formula & symmetry & functional & remark & formation energy referenced to the P3m1 phases of FeCo2Pd3 and FeCo2Pt3 [meV/atom] \\
\hline
Fe2Co4Pd3Pt3 & Cm & EAM (force field) & doubtful & 21.45 \\